the cubic ScAuZnAl (110) surface [F-43m] (thickness t = 4.5 Å) was studied in optB88-vdW (remark: doubtful: it includes the strain energy of another functional's geometry), where its surface energy per unit area equals 1.20 J/m2.
the hexagonal Mg3La3Pt2Pd (10-10) surface [P-62m] (thickness t = 19.8 Å) was studied in r2SCAN+SOC, where its surface energy per unit area equals 1.06 J/m2.
Within HSE, the trigonal MgZn2SSe2 (11-20) surface [P3m1] (thickness t = 4.0 Å) is found to have a surface energy per unit area of 0.32 J/m2.
BaPtGa3 [I4mm] was studied in MS0, where its electronic density of states near the Fermi level (within about 0.4 eV) equals 0.477 states/eV per atom.
Within HSE, the neutral point defect V_{Zn} in tetragonal BaSr2Zn [P4mm] (32-atom supercell, referenced to the pure elements) (remark: doubtful: it includes the strain energy of another functional's geometry) is found to have an energy of formation of 0.63 eV.
Within HSE, Ba4AgAuO4F2 [C2/m] is found to have an Au–neighbour distance averaged over the 2 closest atoms of 1.999 Å and an Ag–neighbour distance averaged over the 2 closest atoms of 2.034 Å.
Experimentally, CuP2 (P21/c) has a formation enthalpy of -121 kJ/mol (298.15 K). monoclinic CuP2 [P2_1/c] was studied in MACE-MPA-0 (machine-learned potential), where its formation energy from the elements equals -0.12 eV atom⁻¹.
the monoclinic ordered Sn0.5Ge0.25Si0.25 (010) surface [Pm] (H-terminated 10.6 Å slab) was studied in PET-OMAD-S (machine-learned potential), where its γ (relative to bulk and molecular H2) equals 0.290 J/m2.
the monoclinic YAu8Al2 (110) surface [C2/m] (thickness t = 12.1 Å) was studied in SG4, where its workfunction equals 4.68 eV.
A two-dimensional crystal of rhombohedral GaTe [R-3m] (2-layer) was studied in r²SCAN, where its conduction band minimum below the vacuum level equals 3.91 eV.
the cubic MgLaAgIn (110) surface [F-43m] (thickness t = 10.3 Å) was studied in r²SCAN (remark: doubtful), where its electronic density of states near the Fermi level (within about 0.2 eV) equals 0.605 states/eV per atom.
Within r²SCAN, S substituting for N (next to 6 Ta) in Ta3MoN2 [P3m1] (1 in 8) is found to have a cell parameter a of 3.105 Å, a c of 9.730 Å, an average nearest-neighbor distance at the 6-coordinate dopant site of 2.350 Å and a lattice volume change on a per-atom basis of 3.435 %.